Computed values

| compound | case | method | result |
|---|---|---|---|
| o-Hf0.5Zr0.5O2 (Pbcn) | stress-free, one quasi-random Hf16Zr16O64 cell | r2SCAN+rVV10 | effective coordination number of Hf 5.8; mean bond length of Hf 2.082 Å; effective coordination number of Zr 5.8; mean bond length of Zr 2.095 Å; effective coordination number of O 2.9; mean bond length of O 2.088 Å |
| polar orthorhombic (Pca21) HfO2 | (101) film at +1% biaxial strain | r2SCAN+rVV10 | effective coordination number of Hf 6.8; mean bond length of Hf 2.138 Å; effective coordination number of O 3.4; mean bond length of O 2.137 Å |